{"compound": "Si(100)-(2×1) with the dangling bond of each dimer atom saturated by H", "system": "band of the wag of H bonded to Ru and Si (one mode per cell) at the reacting site after the step Si-H* + Ru(EtCp)(dmpd) → Si-Ru(EtCp)* + Hdmpd (dmpd = 2,4-dimethylpentadienyl), A_cell = 1.2 nm²", "method": "PBEsol", "remark": "not checked against measurements; the product may have lower forms; rough, from few k-points", "sum of the two in-plane components of the infrared intensity per cell [km/mol]": 34}
{"compound": "amorphous SiO2 with 4.1 OH per nm²", "system": "band of the bend of OH bonded to Si (mixed with the motion of the slab's own bonds; the lower in wavenumber of 2 such; one mode per cell) at the reacting site before the step O-H* + SiH2I2 → O-SiH2I* + HI, 1.5 nm² cell", "method": "PBEsol", "remark": "not checked against measurements; one small patch, and a learned potential made the glass; less sure, as it couples to atoms that were held; rough, from few k-points", "sum of the two in-plane components of the infrared intensity per cell [km/mol]": 380}
{"compound": "amorphous InGaZnO₄ surface with 6.9 OH groups per nm²", "system": "band of the Ga-O stretch of OH bonded to Ga (the higher in wavenumber of 2 such; one mode per cell) at the reacting site before the step O-H* + Si(OEt)4 → O-Si(OEt)3* + EtOH, A_cell = 1.2 nm²", "method": "r2SCAN+rVV10", "remark": "not checked against measurements; one small patch, and a learned potential made the glass", "absolute IR intensity A per cell (E-field perpendicular to the surface) [km/mol]": 24}
{"compound": "β-Si3N4(0001) with 6.0 F and 6.0 NH per nm²", "system": "band of the antisymmetric Si-N stretch of NH bonded to two Si (mixed with the bend of NH bonded to two Si; Si-F stretch of F bonded to Si; 9 modes per cell), A_cell = 1.5 nm²", "method": "PBEsol", "remark": "not checked against measurements; rough, from few k-points", "sum of the two in-plane components of the infrared intensity per cell [km/mol]": 3000}